{"formula": "Ta₃Tl", "sg": "P4/mmm", "case": "at 4.5 GPa", "xc": "hybrid DFT (HSE06)", "DOS within ~0.2 eV of EF [states/eV per atom]": 0.371, "average band velocity magnitude at EF [10⁵ m/s]": 4.349}